Calculated properties

IrPtSi2 (P21/m), (001)-oriented surface, 12.2 Å slab by optB86b-vdW => electron work function 4.83 eV
LaOs2Si2 (I4/mmm) by MACE-MPA-0 (machine-learned potential) => E_f -0.71 eV/atom
Sb2Te3 (Pnma), two-dimensional crystal, 1L by PBE+D3(BJ) => E_f 0.04 eV/atom
SrCo2As2 (I4/mmm), neutral Co monovacancy, 25-site supercell, all Δμ = 0 relative to the elemental phases by GGA-PBEsol => defect formation enthalpy ΔHf 0.49 eV
low cristobalite (SiO2), (100)-oriented surface, 12.7 Å slab by PBE0@PBE => electron affinity (EA) 3.65 eV; vs measured: SiO2 (amorphous): electron affinity = 0.9 eV (300 K, approximate)
W, slab cut parallel to the (110) plane, thickness of about 13 Å, with substitution of the outermost W by Ru by GGA-PBEsol => electron work function 4.70 eV
Mo2S2SeTe (P3m1), P-on-S substitution (site 2 of 2), 1/8 substitution by PET-OMat-S+D3(BJ) (machine-learned potential) => substitution energy 1.47 eV
InSb (P3m1), neutral In-on-Sb antisite defect, calculated in a cell of 36 atoms by GGA-PBE (remark: doubtful) => cell spin magnetic moment 0.229 μB, maximum local spin moment 0.025 μB
Ti2IrNiGe2 (Pmn21), (100)-oriented surface, 5.8 Å slab by GGA-PBE => mean NN distance 2.472 angstrom, extent of the slab's atomic coordinates along the surface normal 5.025 angstrom, min. internuclear distance 2.408 angstrom
ScCl3 (R-3) by DFT-LDA => hole conductivity effective mass (directional harmonic mean) 1.380 m_0
SrCaZn4P4 (C2/m) by GGA-PBE => hole conductivity effective mass (directional harmonic mean) 0.210 m_0
zincblende CdSe (F-43m), (110)-oriented surface, 4.3 Å slab by GGA-PBEsol => mean NN distance 2.556 angstrom, extent of the slab's atomic coordinates along the surface normal 2.595 angstrom, min. internuclear distance 2.556 angstrom